DFT results

Calculations on neutral Liᵢ in PbVAsO₆ [P312, trigonal] (27-atom simulation cell) with DFT-HSE06 (remark: doubtful) yield a computed largest E_g near the Fermi energy of 0.761 eV. With DFT-HSE06, we obtain for Si_Ge in LaTaGe [P4/nmm, tetragonal] (sublattice concentration 1/8) (remark: doubtful: it includes the strain energy of another functional's geometry) a ΔE_sub of 0.03 eV. Calculations on neutral Vac_Rh in Sc₂Rh₆B [Fm3̄m, cubic] (36-atom cell, μ_i = μ_i(pure element)) with PET-OMAD-S (machine-learned potential) yield a defect formation energy of 1.96 eV. With DFT-r2SCAN, we obtain for Ta₄Mo₅ [Fmmm, orthorhombic] a cell volume per atom of 16.6 A^3/atom. Calculations on HgIn2PbI4 [C2/m] with DFT-r2SCAN yield a hole conductivity effective mass (directional harmonic mean) of 0.585 m₀. Calculations on Br substituting for Te in PbTe2 [I4/mcm] (1 in 16) with mBEEF yield a mean density of states in a window of roughly ±0.4 eV centred on E_F of 0.230 states/eV per atom. With DFT-HSE06, we obtain for Y_Sc in LaScB₂O₆ [R3̄, rhombohedral] (sublattice concentration 1/4) a computed largest E_g near the Fermi energy of 6.569 eV and a computed energy of the lowest unoccupied state relative to the highest occupied state of 6.569 eV. With PET-MAD-S 1.6 (machine-learned potential), we obtain for NbCu₂ [P6/mmm, hexagonal] an elastic tensor component C44 of 40.81 GPa, a VRH Poisson's ratio of 0.314, a speed of sound (longitudinal, polycrystalline) of 5.088 km s⁻¹, a transverse sound velocity v_t of the polycrystalline aggregate of 2.648 km s⁻¹ and a θ_D^el of 369.6 K.